First-principles data

cubic La4IrAg (F-43m) by r²SCAN → volume per atom 30 Å³/atom
Ga7AlSb8 (F-43m), (100) surface by r²SCAN → specific surface energy 0.8 J/m^2
tetragonal CdZn4Te5 (I-4) by HSE06 → theoretical bandgap energy 2.1 eV
antifluorite Rh2As(111) surface by RPA, on RPBE's structures → ΔE_ads of CO at the RPA level -0.81 eV
orthorhombic SrY2O4 (Pnma) by r2SCAN+rVV10 → net magnetic moment μ 0.0 μ_B/atom
orthorhombic Y2HfO5 (Cmcm) by HSE06 → electron complexity factor (HSE06) 1, HSE06 conduction-band effective mass in the light-mass direction 0.51 m_e, HSE06 electron effective mass along the heaviest direction 0.56 m_e, min[E_CB2(k) − E_CB1(k)] for k near the CBM (HSE06) 1.15 eV, assured electron Fermi-surface complexity factor N_v*K* at the HSE06 level 1, assured conduction-band density of states effective mass at the HSE06 level 0.51 m_e
MgZr3Os2 (P4/mmm), (001) surface by r²SCAN (remark: on the Zr side of (001), next to Zr) → r²SCAN co-adsorption energy of adjacent H2 fragments -1.88 eV
monoclinic Ag2Au2Zn (C2/c) by r²SCAN → mass density 13.40 g/cm3, energy above the convex hull of competing phases 34 meV atom⁻¹, E_coh per atom 2.91 eV/atom, density of states at the Fermi level 0.27 per eV per atom